Simulation summary

Formula  Case  Functional  Remark  Result
amorphous In-Ga-Zn oxide (In:Ga:Zn = 2:1:3)  Zn atom (bonded to 4 O; 3.17 Å from the defect) at an O vacancy with one H 2.6 Å away (charge -1; as H on metal; the missing O was bonded to 3 In and 1 Zn; the metals nearest to the vacant site are In at 1.8 Å, Zn at 2.3 Å, In at 2.3 Å, In at 2.6 Å and Zn at 2.8 Å)  DFT-r2SCAN  such values missed their lab check; a learned potential made the glass; it may ionize in a larger cell; metals trap two of the electrons, and in HSE06 such forms are almost never as stable as charge +1  quadrupole coupling C_Q of ⁶⁷Zn 23.9 MHz; field-gradient asymmetry η 0.83
amorphous Ga-Zn-O with Ga:Zn = 1:1  Zn atom (bonded to 5 O; 2.56 Å from the defect) at interstitial H (charge +1; as a hydroxyl; nearest metals Ga at 2.4 Å, Zn at 2.6 Å, Zn at 2.6 Å, Ga at 2.6 Å and Zn at 2.7 Å)  HSE06 on r2SCAN geometries  such values missed their lab check; a learned potential made the glass  quadrupole coupling C_Q of ⁶⁷Zn -38.2 MHz
amorphous Ga-Zn oxide (Ga:Zn = 1:2)  Zn atom (bonded to 5 O; to 4 O without the defect; 2.52 Å from the defect) at an O vacancy holding two H (charge +2; as one H on metal and a hydroxyl; the missing O was bonded to 1 Ga and 3 Zn; nearest metals Ga at 1.7 Å, Zn at 2.3 Å, Zn at 2.8 Å, Zn at 3.0 Å and Zn at 3.4 Å)  LAK on r2SCAN geometries  such values missed their lab check; a learned potential made the glass  quadrupole coupling C_Q of ⁶⁷Zn 18.8 MHz
amorphous In-Ga-Zn oxide (In:Ga:Zn = 3:1:1)  Zn atom (bonded to 4 O at 1.91 to 2.01 Å), defect-free, quenched sample 6  LAK on r2SCAN geometries  such values missed their lab check; a learned potential made the glass  quadrupole coupling C_Q of ⁶⁷Zn 17.0 MHz
amorphous In-Zn-O with In:Zn = 2:1  Zn atom (bonded to 4 O; 2.14 Å from the defect) at interstitial H (charge -1; as a hydroxyl; nearest metals Zn at 2.1 Å, Zn at 2.4 Å, In at 2.7 Å, In at 2.8 Å and In at 2.9 Å)  DFT-r2SCAN  such values missed their lab check; a learned potential made the glass; it may ionize in a larger cell; metals trap two of the electrons, and in HSE06 such forms are almost never as stable as charge +1  quadrupole coupling C_Q of ⁶⁷Zn 36.3 MHz; field-gradient asymmetry η 0.65
amorphous In-Ga-Zn-O (In:Ga:Zn = 5:1:6)  Zn atom (bonded to 4 O; to 5 O without the defect; 2.59 Å from the defect) at an O vacancy with one H 2.6 Å away (charge -1; as H on metal; the missing O was bonded to 2 In and 2 Zn; the metals nearest to the vacant site are In at 1.6 Å, In at 1.9 Å, Zn at 2.6 Å, Zn at 2.7 Å and Zn at 2.9 Å)  HSE06 on r2SCAN geometries  such values missed their lab check; a learned potential made the glass; it may ionize in a larger cell; metals trap two of the electrons, and in HSE06 such forms are almost never as stable as charge +1  quadrupole coupling C_Q of ⁶⁷Zn 31.9 MHz
amorphous Ga-Zn oxide (Ga:Zn = 1:5)  Zn atom (bonded to 4 O; 2.56 Å from the defect) at an O vacancy holding two H (charge +2; as one H on metal and a hydroxyl; the missing O was bonded to 4 Zn; nearest metals Zn at 1.9 Å, Zn at 1.9 Å, Zn at 2.3 Å, Zn at 2.9 Å and Zn at 3.1 Å)  HSE06 on r2SCAN geometries  such values missed their lab check; a learned potential made the glass  quadrupole coupling C_Q of ⁶⁷Zn 25.3 MHz
amorphous In-Zn-O with In:Zn = 1:1  Zn atom (bonded to 3 O; to 4 O without the defect; 3.10 Å from the defect) at an O vacancy holding one H (charge -1; as H on metal; the missing O was bonded to 3 In; nearest metals In at 2.1 Å, In at 2.2 Å, In at 2.3 Å, Zn at 3.1 Å and Zn at 3.2 Å)  DFT-r2SCAN  such values missed their lab check; a learned potential made the glass; it may ionize in a larger cell; metals trap two of the electrons, and in HSE06 such forms are almost never as stable as charge +1  quadrupole coupling C_Q of ⁶⁷Zn 12.4 MHz; field-gradient asymmetry η 0.12
amorphous In-Zn-O with In:Zn = 1:3  Zn atom (bonded to 4 O; 3.99 Å from the defect) (the higher in coupling of 2 such) at an O vacancy with one H 3.9 Å away (charge -1; as H on metal; the missing O was bonded to 1 In and 3 Zn; the metals nearest to the vacant site are Zn at 1.5 Å, Zn at 1.7 Å, Zn at 1.8 Å, Zn at 2.6 Å and Zn at 2.9 Å)  LAK on r2SCAN geometries  such values missed their lab check; a learned potential made the glass; metals trap two of the electrons, and in HSE06 such forms are almost never as stable as charge +1  quadrupole coupling C_Q of ⁶⁷Zn -18.8 MHz
amorphous In-Ga-Zn-O (In:Ga:Zn = 1:3:6)  Zn atom (bonded to 5 O; to 4 O without the defect; 3.13 Å from the defect) at an O vacancy (charge +2; the missing O was bonded to 1 In and 3 Zn; nearest metals Zn at 2.2 Å, Zn at 2.2 Å, Zn at 2.3 Å, In at 2.4 Å and Zn at 3.0 Å)  DFT-r2SCAN  such values missed their lab check; a learned potential made the glass; includes a lasting rearrangement of the glass  quadrupole coupling C_Q of ⁶⁷Zn 23.7 MHz; field-gradient asymmetry η 0.81
amorphous In-Ga-Zn oxide (In:Ga:Zn = 1:4:1)  Zn atom (bonded to 5 O; to 4 O without the defect; 2.83 Å from the defect) at interstitial H (charge +1; as a hydroxyl; nearest metals Ga at 2.4 Å, Ga at 2.6 Å, In at 2.6 Å, Zn at 2.8 Å and In at 3.3 Å)  LAK on r2SCAN geometries  such values missed their lab check; a learned potential made the glass; includes a lasting rearrangement of the glass  quadrupole coupling C_Q of ⁶⁷Zn -25.1 MHz
amorphous In-Zn-O with In:Zn = 1:5  Zn atom (neighbours O at 1.95, 2.02 and 2.05 Å; H at 1.62 Å; nearest metal Zn at 3.09 Å; 1.62 Å from the defect) at two interstitial H from a split H2 (charge 0; as one H on metal and a hydroxyl; the metals nearest to either H are Zn at 1.6 Å, Zn at 2.4 Å, Zn at 2.5 Å, In at 2.6 Å and In at 2.7 Å)  HSE06 on r2SCAN geometries  such values missed their lab check; a learned potential made the glass; includes a lasting rearrangement of the glass  quadrupole coupling C_Q of ⁶⁷Zn -24.4 MHz; field-gradient asymmetry η 0.82
amorphous In-Ga-Zn-O (In:Ga:Zn = 3:2:1)  Zn atom (bonded to 5 O; 3.33 Å from the defect) at interstitial H (charge +1; as a hydroxyl; nearest metals Ga at 2.2 Å, Ga at 2.4 Å, Zn at 2.5 Å, In at 3.0 Å and In at 3.0 Å)  DFT-r2SCAN  such values missed their lab check; a learned potential made the glass  quadrupole coupling C_Q of ⁶⁷Zn -30.7 MHz; field-gradient asymmetry η 0.62
amorphous Ga-Zn-O with Ga:Zn = 5:1  Zn atom (bonded to 4 O; to 3 O without the defect; 2.50 Å from the defect) at interstitial H (charge +1; as a hydroxyl; nearest metals Ga at 2.4 Å, Zn at 2.5 Å, Zn at 2.5 Å, Ga at 2.6 Å and Ga at 2.8 Å)  DFT-r2SCAN  such values missed their lab check; a learned potential made the glass  quadrupole coupling C_Q of ⁶⁷Zn 25.0 MHz; field-gradient asymmetry η 0.68
amorphous In-Ga-Zn-O (In:Ga:Zn = 5:1:3)  Zn atom (bonded to 4 O and 1 H; to 4 O without the defect; 1.73 Å from the defect) at an O vacancy holding one H (charge -1; as H on metal; the missing O was bonded to 2 In and 2 Zn; nearest metals In at 1.6 Å, In at 2.0 Å, Zn at 2.1 Å, Zn at 3.2 Å and Zn at 3.5 Å)  DFT-r2SCAN  such values missed their lab check; a learned potential made the glass; metals trap two of the electrons, and in HSE06 such forms are almost never as stable as charge +1  quadrupole coupling C_Q of ⁶⁷Zn 21.3 MHz; field-gradient asymmetry η 0.37
amorphous In-Ga-Zn-O (In:Ga:Zn = 1:1:2)  Zn atom (bonded to 4 O; to 5 O without the defect; 2.43 Å from the defect) at an O vacancy (charge +2; the missing O was bonded to 1 Ga and 3 Zn; nearest metals Zn at 1.7 Å, Zn at 2.4 Å, Ga at 2.4 Å, Zn at 3.0 Å and Ga at 3.3 Å)  HSE06 on r2SCAN geometries  such values missed their lab check; a learned potential made the glass; includes a lasting rearrangement of the glass  quadrupole coupling C_Q of ⁶⁷Zn -22.1 MHz